DFT results

VN (vanadium mononitride) (#225), pure shear stress on the (111) plane in the [11$\bar{2}$] direction
functional: DFT-r2SCAN
remark: in r2SCAN the structure is unstable, or nearly so, even before it's strained
shear modulus (at small strain): 198 GPa

Cu-Sn compound Cu$_{3}$Sn (#59), D0a, axes ordered b < c < a, shear system (010)[001] with the remaining five stress components relaxed
functional: DFT-r2SCAN
shear modulus (at small strain): 58 GPa